First-principles data

compound	symmetry	case	functional	remark	result	experimental value
a-Hf$_{0.7}$Ga$_{0.3}$O$_{1.85}$/In$_2$AsP gate stack	-	-	r²SCAN with hybrid band edges	a learned potential made the glass; this method failed its lab check	electron barrier from the semiconductor into the insulator 2.627 eV; hole barrier from the semiconductor into the insulator 2.598 eV	-
Gd contact to ZnSe (001)	-	-	r²SCAN with HSE06 band edges	this method failed a lab check: a barrier's change between two contacts on one III–V crystal; this method failed a lab check: a barrier's change between two nitrides or other such compounds on Si or Ge; 4f levels left out	n-type barrier height 0.36 eV; p-type barrier height 1.93 eV	-
Cu$_3$TaSe$_4$ (110) covered by RuB$_2$ (110)	-	-	r²SCAN+rVV10 with HSE06 band edges	this method failed a lab check: a barrier's change between two metals on one substrate	n-type barrier height 1.04 eV; p-type barrier height 1.35 eV	-
LuPd (100) deposited on TiO$_2$ (100) [P4$_2$/mnm]	-	-	r²SCAN+rVV10	-	shortest interatomic distance across the interface 2.08 Å; interfacial dipole -1.74 eV	-
a-HfO$_2$/largely disordered Au$_3$Lu interface, with 4.5 O/nm² at the interface	-	-	DFT (r2SCAN)	a learned potential made the glass	Φ$_m$,vac (separated metal slab) 4.473 eV	-
SrTe (100) covered by TaC (100)	-	-	r²SCAN+rVV10 with HSE06 band edges	this method failed a lab check: a barrier's change between two metals on one substrate	n-type barrier height 0.83 eV; p-type barrier height 1.37 eV	-
amorphous Al0.9Ta0.1O1.16N0.29 on monolayer WS2	-	-	r²SCAN with hybrid band edges	a learned potential made the glass; this method failed its lab check	electron barrier from the semiconductor into the insulator 1.602 eV; hole barrier from the semiconductor into the insulator 2.16 eV	-
cubic PbSe	Fm$\bar{3}$m	-	DFT (r2SCAN)	a coarse k-mesh leaves it low	electronic contribution to the dielectric constant 16.5	electronic permittivity = 22.9 (low temperature)
a-Al$_2$O$_3$/MnZr interface	-	-	DFT (r2SCAN)	a learned potential made the glass	Φ$_m$,vac (separated metal slab) 3.333 eV; W$_{sep}$ (unrelaxed) 3.053 J m⁻²	-
Si$_{0.53125}$Ge$_{0.34375}$Sn$_{0.125}$/Ge$_{0.78125}$Si$_{0.21875}$ heterojunction (substrate: Ge(110))	-	-	HSE06 + spin-orbit coupling	-	electron barrier from the first layer into the second layer 0.138 eV; hole barrier from the first layer into the second layer -0.092 eV; theoretical E$_g$(first layer) 0.786 eV; theoretical E$_g$(second layer) 0.832 eV	-
Al3Sc(111) on LaScO3(001) (orthorhombic perovskite structure)	-	-	r²SCAN+rVV10	this method failed a lab check: a work of adhesion's change between two substrates	separation work 1.38 J m⁻²; work of adhesion (capped at twice the metal surface energy) 1.38 J m⁻²; contact angle θ 95 deg	-
interstitial H at the type-A NiSi$_2$(111)/Si(111) interface	-	areal density 1.95 × 10¹⁴ cm⁻²	hybrid DFT (HSE06)	another sort of site lies lower; an idealized interface; the same calculation in r2SCAN failed its lab check	E(interstitial in Si interior) − E(main interface site) 1.48 eV; interfacial interstitial energy relative to the main interface site 0.00 eV; energy difference, bulk interstitial in NiSi$_2$ minus principal interface site 1.51 eV	-